According to r2SCAN, tetragonal ScW<sub>2</sub>Mo<sub>3</sub> in P4/mmm has a plasma frequency of 5.17 eV, a rms Fermi velocity of 4.80 ×10⁵ m/s, a resistivity times mean free path of 9.59 ×10⁻¹⁶ Ω m², a lowest plasma frequency of 3.65 eV, a highest plasma frequency of 5.79 eV and a resistivity times mean free path along best axis of 7.78 ×10⁻¹⁶ Ω m².